DFT results

We ran PBEsol on the band of the Si-H stretch of SiH bonded to three Si (2 modes per cell) at the reacting site before the step AsH3(g) → AsH2* + H* (at two bonded surface atoms (bare Si and bare Si)) on otherwise H-covered Si(110) (1.3 nm² cell) (remark: not checked against measurements; rough, from few k-points) and found that its total in-plane IR intensity per cell (both components added) is 160 km/mol.

When the band of the wag of CH2 bonded to two C (one mode per cell) at the reacting site after the step O-H* + Si(nPr)(OMe)3 → O-Si(nPr)(OMe)2* + MeOH on alpha-cristobalite SiO2 (101) surface carrying 4.9 × 10¹⁴ single silanols/cm² (in-plane cell area of 1.6 nm²) is calculated with rev-vdW-DF2 (remark: not checked against measurements; the product may have lower forms), the infrared intensity per cell for polarization perpendicular to the surface is 0.6 km/mol.